First-principles data

LiNbO3-type LiReO₃, V_Re⁰, supercell of 40 atoms
functional: r2SCAN meta-GGA
mean outward shift of the defect site's first shell of neighbours: 0.181 Å
largest shift of a host atom: 1.376 Å

AlSbSe₄ (space group C2/m, #12), Sb_Se⁰ (next to 1 Al and 2 Sb), supercell of 36 atoms
functional: DFT-LDA
density of states within about 0.4 eV of the Fermi level: 0.371 states/eV per atom

La₂IrGe₃ (space group Fmmm, #69), Pd_Ir, site fraction 1/4
functional: v2-sregTM
density of states within about 0.4 eV of the Fermi level: 0.447 states/eV per atom

Mn₂CoIn (space group F4̄3m, #216), Zn_Co, site fraction 1/8
functional: DFT (PBEsol)
remark: doubtful
substitution energy: 0.38 eV